{"compound": "amorphous InGaZnO₄", "system": "Ga atom (bonded to 4 O; 3.46 Å from the defect) at an O vacancy (charge +2; the missing O was bonded to 1 Ga and 2 Zn; nearest metals Zn at 2.2 Å, Ga at 2.5 Å, Zn at 2.8 Å, Ga at 3.1 Å and Ga at 3.5 Å)", "method": "r2SCAN meta-GGA", "remark": "such values missed their lab check; a learned potential made the glass", "quadrupole coupling C_Q of ⁷¹Ga [MHz]": 24.8, "field-gradient asymmetry η": 0.21}